Computed values

- hafnium zirconate (HfZrO4) [Pc, #7], substitutional lanthanum on the hafnium site, polar orthorhombic phase, Hf and Zr in alternate (001) planes, charge +1, spin 1, about C1 symmetry, nucleus: La with 8 O at 2.29 to 3.04 Å, part of the defect, 4.7 Å from the atom with the most spin: r2SCAN on HSE06 geometries (remark: a lower, rearranged state exists; the defect's images may have set the spin's place; the isotropic part lacks core polarization) isotropic ¹³⁹La hyperfine coupling a 78.5 MHz, axial ¹³⁹La hyperfine coupling b (A∥ = a + 2b) 22.5 MHz
- rock-salt GaN doped with 8.33 at.% Yb (cation basis), stress-free, one quasi-random Ga44Yb4N48 cell: r²SCAN (remark: the same calculation in HSE06 missed its lab check; 4f levels left out) computed band gap (counting any defect levels) 1.10 eV
- In-Zn-O in the amorphous phase (In:Zn at. ratio 1:5), O atom (bonded to 1 In and 3 Zn; 2.68 Å from the defect) at interstitial H (charge +1; as a hydroxyl; nearest metals Zn at 2.4 Å, Zn at 2.5 Å, Zn at 2.6 Å, Zn at 2.6 Å and Zn at 2.7 Å): LAK on r2SCAN geometries (remark: such values missed their lab check; a learned potential made the glass; includes a lasting rearrangement of the glass) quadrupole coupling C_Q of ¹⁷O 4.14 MHz
- Zr-on-Nb substitutional defect at the 180° ferroelectric domain wall parallel to (11-20) in R3c LiNbO3, the Y wall, charge -1, defect at (0.5, 0.5, 0.5) of the non-polar parent's rhombohedral cell, one defect per 82 Å² of wall: HSE06 on r2SCAN+rVV10 geometries (remark: not checked against measurements) barrier for the same area of wall without the defect 0.219 eV
- HfF4 (100), top Hf atom (originally bonded to 6 F) carrying 2 H (the surface has 2 F fewer), 1.52 nm² cell: r2SCAN+rVV10 Bader charge of the Hf atom 2.68 e, total Bader charge of the ligands -1.09 e, outward displacement of the Hf atom 0.01 Å, length of the Hf atom's shortest bond to the surface 2.11 Å, number of the Hf atom's remaining bonds to the surface 4
- wurtzite-type AlN with scandium substituted on 25% of the cation sites, (0001) film at +3% biaxial strain, one quasi-random Al36Sc12N48 cell, uniform polarization reversal through the layered hexagonal structure: r²SCAN (remark: not checked against measurements) switching barrier 111.4 meV per formula unit, energy of the reversed state relative to the start, with the dopants left in place 3.3 meV per formula unit
- the reaction AlH2(N(CH3)2)* → AlH(N(CH3)2)* + H* on Mo(110): harmonic transition-state theory on optB88-vdW//rev-vdW-DF2 (remark: the same calculation in rev-vdW-DF2 missed its lab check on barriers) log10 of the forward rate constant in s⁻¹ (200 °C) 12.6, log10 of the forward rate constant in s⁻¹ (300 °C) 12.7, log10 of the forward rate constant in s⁻¹ (400 °C) 12.7, log10 of the reaction probability per collision from the gas (300 °C) 0.0
- a-Al2O3 with an OH site density of 7.2 sites/nm², MoCl5 adsorbed on a full inhibitor layer of iodoethane (bound by EtI + H* → C2H5* + HI; 4.5 per nm²), 1.11 nm² cell, gas at 10 Pa: transition-state theory on optB88-vdW//r2SCAN+rVV10 (remark: not checked against measurements; one patch of a glass that a learned potential made; the slab has a lower form; with estimated vibrations) log10 of the equilibrium fractional coverage by the intact molecule, ignoring reactions (400 °C) -5.5
- (2×1) Si(100) with Cl on every dimer atom, one each, etch step (*Si)SiCl3 + HCl(g) → *SiH + SiCl4(g) (HCl breaking the last Si-Si back bond; once the site has reacted with 2 Cl2), 1.18 nm² cell: r2SCAN+rVV10 (remark: not checked against measurements; includes the strain of a crowded layer) adsorption energy before reaction (negative if bound) -0.21 eV, reaction energy (from the separated reactants to the separated products) -2.99 eV
- β-Si3N4(0001) surface with OH and NH densities of 6.0 and 6.0 nm⁻², respectively, reaction O-H* + Hf(NO3)4 → O-Hf(NO3)3* + HNO3, 1.50 nm² cell: ωB97M-V//r2SCAN+rVV10 (remark: r2SCAN+rVV10 missed its lab check on barriers; includes a surface proton's move; the slab has a lower form) activation barrier (from the adsorbed state) 1.14 eV
- α-cristobalite SiO2(101) slab bearing 4.9 single silanols (≡Si-OH) per square nanometer of surface, band of the Si-O stretch of OH bonded to Si (mixed with the motion of the slab's own bonds; the lower in wavenumber of 2 such; one mode per cell) at the reacting site after the step O-H* + Mo(NtBu)2(NMe2)2 → O-Mo(NtBu)2(NMe2)* + HNMe2, 1.6 nm² cell: GGA-PBEsol (remark: not checked against measurements; the product may have lower forms; rough, from few k-points) infrared intensity (per cell, summed over both in-plane directions) 160 km/mol
- gas-phase ion-pair formation e⁻ + AlH(NMe3) → Al(NMe3)⁺ + H⁻ + e⁻: CCSD(T)//ωB97X-D3(BJ) (remark: not checked against measurements) thermochemical threshold energy at 0 K 7.06 eV
- the gas-phase reaction [InH2(OEt)]2 → 2 InH2(OEt): a collision-limit estimate on ωB97M-V//PBE0-D3(BJ) (remark: not checked against measurements) log10 of an upper bound on the high-pressure rate constant in s⁻¹ (200 °C) -3.3, log10 of an upper bound on the high-pressure rate constant in s⁻¹ (300 °C) 0.8, log10 of an upper bound on the high-pressure rate constant in s⁻¹ (400 °C) 3.7
- MoH(g) + e⁻ → Mo(g) + H⁻(g): B2GP-PLYP-D3(BJ)//ωB97X-D3(BJ) (remark: not checked against measurements) thermochemical threshold energy at 0 K 1.81 eV
- clean Si(001)-2x1, one subsurface Sb just under the site, reaction SiH2Cl2(g) → SiHCl2* + H* (dissociative adsorption) at the two atoms of one dimer (bare Si and bare Si), 2.36 nm² cell: transition-state theory on r2SCAN+rVV10 (remark: this method missed its lab check on barriers) log10 of the rate of crossing the barrier in s⁻¹ (from the gas at 1 Torr, per free site, 400 °C) 1.9, log10 of the rate of crossing the barrier in s⁻¹ (from the gas at 1 Torr, per free site, 600 °C) 1.8, log10 of the rate of crossing the barrier in s⁻¹ (from the gas at 1 Torr, per free site, 800 °C) 1.7, log10 of the rate of crossing the barrier in s⁻¹ (from the gas at 1 Torr, per free site, 1000 °C) 1.7, log10 of the rate constant of crossing the barrier in s⁻¹ (from the adsorbed state, 400 °C) 10.4, log10 of the rate constant of crossing the barrier in s⁻¹ (from the adsorbed state, 600 °C) 10.8
- amorphous Al2O3 with one added Li atom, Fermi level at mid-gap: HSE06 on r2SCAN geometries (remark: not checked against measurements; a learned potential made the glass) most stable charge state 1 e
- reaction between surface-bound Si3H8 and one chlorine adatom that leaves SiH3SiH2SiH2 and HCl adsorbed on the Si-terminated (10-11) face of hexagonal MoSi2: harmonic transition-state theory on optB88-vdW//rev-vdW-DF2 (remark: the same calculation in rev-vdW-DF2 missed its lab check on barriers; a lower path, on which other bonds change too, may exist) log10 of the forward rate constant in s⁻¹ (200 °C, per site at unit coverages) -6.2, log10 of the forward rate constant in s⁻¹ (300 °C, per site at unit coverages) -2.9, log10 of the forward rate constant in s⁻¹ (400 °C, per site at unit coverages) -0.6
- monoclinic (P21/c) Hf0.5Zr0.5O2 with Zn on 3.12% of the cation sites and compensating vacancies on 1.56% of the O sites, clamped to the polar phase's (111) plane at 0% biaxial strain, in its own lowest orientation, one quasi-random Zr16Hf15ZnO63 cell: r2SCAN+rVV10 (remark: the monoclinic phase is strongly distorted) effective coordination number of Zn 4.8, mean bond length of Zn 2.084 Å, effective coordination number of Hf 6.2, mean bond length of Hf 2.115 Å, effective coordination number of Zr 6.1, mean bond length of Zr 2.126 Å
- baddeleyite-type hafnium(IV) oxide, oxygen vacancy defect adjacent to substitutional yttrium on the hafnium site, charge 0, spin 1/2, on the O site with 3 Hf at a mean 2.08 Å, about C1 symmetry, nucleus: O with 2 Hf at 2.02 to 2.04 Å and 1 Y at 2.23 Å, 3.68 Å from the atom with the most spin: HSE net p spin on the atom (in its PAW sphere) 0.008 electrons
- reaction W(CO)4(OH2)(g) → W(CO)3(OH2)(g) + CO(g): ωB97M-V//ωB97X-D3(BJ) (remark: not checked against measurements) bond dissociation energy at 0 K 1.77 eV
- regular Si-Si bond with added 2 H near the interface of Si4O5N2 on Si(001), 1.0 Å into the Si from interface 1: r²SCAN (remark: one site in one model; shallow levels aren't counted) stable charge across the gap of Si 0.00 e
- WI2 + I⁺ + 2e⁻ channel in the electron ionization of gas-phase WI3: CCSD(T)//ωB97X-D3(BJ) (remark: not checked against measurements; includes a large, rough spin-orbit shift) thermochemical threshold energy at 0 K 13.25 eV
- single Ca interstitial in amorphous SiOₓ, x = 1.5, mean over cells' lowest sites: PBEsol on r2SCAN geometries (remark: not checked against measurements; the glass is a bond-switching model) transition level above valence band (+2/+1) 1.24 eV
- thermal ALD of RhAl on Al/Rh-terminated RhAl(110) from Rh(Me-amd)(CO)2, then Al(CH3)2Cl, then H2, doses: 10 Pa for 2 s then 100 Pa for 10 s then 100 Pa for 10 s, with 5 s purges, Me-amd: N,N'-dimethylacetamidinate: a mean-field microkinetic model on optB88-vdW//rev-vdW-DF2 (worse than guessing on published processes) (remark: this model missed its lab check; growth from the precursor alone may be false; the precursor already loosens a ligand as it lands; the model has no sink for the precursor's carbon, so any that stays limits growth; unlimited, CVD-like growth from an endless supply of gas, with solid C favoured) net Al growth per cycle (100 °C) 5.0 atoms/nm², net Rh growth per cycle (100 °C) 5.0 atoms/nm², net Al growth per cycle (400 °C) 16000 atoms/nm², net Rh growth per cycle (400 °C) 16000 atoms/nm²